Calculated properties

| Formula | Space group | Case | Method | Remark | Result |
|---|---|---|---|---|---|
| Mg3Zr2 | R-3m, #166 | point defect Cd(Mg) (next to 9 Mg and 3 Zr), Cd doping level: 3.7% | PBEsol | - | mean density of states in a window of roughly ±0.4 eV centred on E_F 0.806 states/eV per atom |
| Ca2Pd4SnGe3 | C222 | Al substituting for Ge (4-fold site), 1 in 9 | HSE06 | - | mean density of states in a window of roughly ±0.4 eV centred on E_F 0.364 states/eV per atom |
| AuAg4 | - | slab model of the (001) surface, slab thickness ca. 10 Å, Miller indices {100} in the underlying cubic lattice, Pd substitution at the outermost Ag positions | HSE12+SOC | - | computed E_g 0.0 eV |
| K3GeSe3 | C2/m, #12 | point defect Ga(Ge), 1-in-4 replacement | PBEsol | doubtful | net magnetic moment of the simulation cell (spin only) 0.500 μ_B; largest single-site spin moment (m_max) 0.059 μ_B |
| RuRh3 | - | slab model of the (100) surface, about 8 Å thick, with iron in place of the outermost ruthenium | r2SCAN | - | workfunction 4.9 eV |
| Ga2TeSe4 | C2/m, #12 | - | r2SCAN+D3(BJ) | - | mean nearest-neighbour distance of Se 2.409 Å; mean nearest-neighbour distance of Te 2.818 Å |
| MgRuFeP2 | I-4m2, #119 | neutral point defect Fe(Mg), 25-atom supercell, referenced to the pure elements | PBEsol | - | E_form 2.1 eV |
| Ca3Ag2Al9 | C2/m, #12 | point defect Ge(Al) (8-fold site), 1-in-18 replacement | PET-MAD-S 1.6 (machine-learned potential) | - | energy of substitution 0.0 eV |
| Ir5Pt | P4/mmm, #123 | (101)-oriented surface, 10.6-Å-thick slab | r2SCAN | - | mean density of states in a window of roughly ±0.2 eV centred on E_F 1.047 states/eV per atom |
| YCo3Ga2 | P6/mmm, #191 | neutral point defect Va(Y) (18-fold site), 36 atoms/cell | r2SCAN | - | mean density of states in a window of roughly ±0.4 eV centred on E_F 0.672 states/eV per atom; degree of spin polarisation around E_F -37.76 %; largest single-site spin moment (m_max) 1.756 μ_B |
| FeCo2B | Pnma, #62 | (010)-oriented surface, 6.5-Å-thick slab | r2SCAN | - | mean density of states in a window of roughly ±0.2 eV centred on E_F 0.403 states/eV per atom; degree of spin polarisation around E_F -33.32 %; largest single-site spin moment (m_max) 2.831 μ_B |
| Ag5Cu6Al | Cm, #8 | neutral point defect Va(Cu) (site 5 of 6), 36 atoms/cell | r2SCAN+D3(BJ)-ATM | - | mean density of states in a window of roughly ±0.4 eV centred on E_F 0.279 states/eV per atom |